DFT results

## AgAu2CoIn(11-20) surface [P3m1, trigonal], t_film = 6.5 Å
HSE06 results
density of states within about 0.2 eV of the Fermi level: 0.308 states/eV per atom
spin polarisation near the Fermi level: -5.02 %
largest spin moment on one atom: 2.061 μB

## PdSi2Zr2(100) surface [Immm, orthorhombic], t_film = 7.6 Å
HSE06 results
density of states within about 0.2 eV of the Fermi level: 0.647 states/eV per atom

## IrSn4, thin film exposing the (100) face, ~13 Å thick, outermost Sn replaced by Ge
r²SCAN results
density of states within about 0.2 eV of the Fermi level: 0.405 states/eV per atom

## In2OSc4 [I4/mmm, tetragonal]
vdW-DF results
density of states within about 0.2 eV of the Fermi level: 0.597 states/eV per atom

## Fe5Co4Pd [P4/m], (110) surface, 9.0 Å film
r²SCAN results
density of states within about 0.2 eV of the Fermi level: 0.517 states/eV per atom
spin polarisation near the Fermi level: -47.25 %
largest spin moment on one atom: 3.318 μB

## AgW7(010) surface [Cmmm, orthorhombic], t_film = 11.1 Å
r²SCAN results
density of states within about 0.2 eV of the Fermi level: 0.676 states/eV per atom

## PdNi4Cu4 [I4/mmm], (110) surface, 10.7 Å film
HISS results
density of states within about 0.2 eV of the Fermi level: 0.199 states/eV per atom
spin polarisation near the Fermi level: -1.40 %
largest spin moment on one atom: 1.009 μB

## CrO4W [Cmmm, orthorhombic]
PBEsol results
remark: not the ground state
density of states within about 0.2 eV of the Fermi level: 0.220 states/eV per atom
spin polarisation near the Fermi level: 13.35 %
largest spin moment on one atom: 2.450 μB

## C2CrSc2(001) surface [C2/m, monoclinic], t_film = 22.0 Å
LDA results
density of states within about 0.2 eV of the Fermi level: 0.646 states/eV per atom

## Sn3Se4 [C2/m], (110) surface, 11.5 Å film
PBEsol results
density of states within about 0.2 eV of the Fermi level: 0.216 states/eV per atom

## SbSc2Se(11-20) surface [R-3m, rhombohedral], t_film = 9.9 Å
LDA results
density of states within about 0.2 eV of the Fermi level: 0.520 states/eV per atom

## Co3Rh2Ru2(11-20) surface [R3m, rhombohedral], t_film = 3.9 Å
PBEsol results
density of states within about 0.2 eV of the Fermi level: 1.547 states/eV per atom
spin polarisation near the Fermi level: -26.26 %
largest spin moment on one atom: 1.962 μB